| crystal | space group | theory | remark | energy of mixing from Sc6In2O and Lu6In2O in the Fm-3m structure [meV/atom] |
|---|---|---|---|---|
| Lu3Sc3In2O | Fmm2 | TM | doubtful: it includes the strain energy of another functional's geometry | 3.587 |